DFT results

* thorium protactinium gold arsenide Th2PaAuAs2 in P-3m1: r²SCAN+rVV10 (remark: the magnetic order is undecided) maximum on-site magnetic moment 0.57 Bohr magnetons, saturation magnetization 0.00 T, abs(P(EF)) 0.00 %, lowest energy among non-FM spin configurations, referenced to FM -4 meV per magnetic atom
* Ba3SrCa4Re8O24 in Pm: DFT-HSE06 calculated lowest direct bandgap 1.49 eV, density ρ 5.92 g/cm^3, energy above the convex hull of competing phases 169 meV/atom